crystal	symmetry	theory	result
hexagonal intermetallic SmPdIn	P-62m	r²SCAN	V/N 23 A^3/atom
rhombohedral intermetallic Hf<sub>2</sub>MoAl<sub>3</sub>	R-3m	r²SCAN	B<sub>0</sub> 147 GPa